First-principles data

1. BaTi(AsO4)2 in C2/m: r2SCAN hole mass along the b-axis 1.5 mₑ, hole effective mass along a direction 13° from [10−1] 2.1 mₑ, hole effective mass along a direction 9° from [101] 28 mₑ
2. C16H20FeN14S2 in P-1: r2SCAN+rVV10 bulk modulus 19 GPa
3. C14 Mg2Ca: r2SCAN imaginary dielectric function ε_2 (interband only) at 0.5 eV 89, imaginary dielectric function ε_2 (interband only) at 0.75 eV 63, imaginary dielectric function ε_2 (interband only) at 1 eV 44, imaginary dielectric function ε_2 (interband only) at 1.25 eV 23, imaginary dielectric function ε_2 (interband only) at 1.5 eV 12, imaginary dielectric function ε_2 (interband only) at 2 eV 4.7
4. In2SbTe in P4/mmm: r2SCAN+rVV10 5s-projected local density of states at the Fermi level per eV per indium atom 0.15, 5p-projected local density of states at the Fermi level per eV per indium atom 0.14, 5s-projected local density of states at the Fermi level per eV per antimony atom 0.021, 5p-projected local density of states at the Fermi level per eV per antimony atom 0.40, 5s-projected local density of states at the Fermi level per eV per tellurium atom 0.015, 5p-projected local density of states at the Fermi level per eV per tellurium atom 0.17
5. monoclinic niobium oxydiiodide in C2: r2SCAN+rVV10 m*_h,∥c 1.2 mₑ, m_h* normal to the bc plane 3.1 mₑ, hole mass along the b-axis 30 mₑ
6. CsMn(CO3)2 in P-1: r2SCAN+U electron mass 2° off the a-axis 5.7 mₑ, electron m* at 25° relative to [01−1] 36 mₑ
7. monoclinic ZnIrNi3 in P21/c: r2SCAN average Bader charge of Ni 0.06 e, average Bader charge of Ir -0.59 e, average Bader charge of Zn 0.40 e
8. hexagonal AuTi6As2 in P-62m: r2SCAN elastic constant C11 252 GPa, elastic constant C12 109 GPa, elastic constant C13 99.5 GPa, elastic constant C33 199 GPa, elastic constant C44 85.8 GPa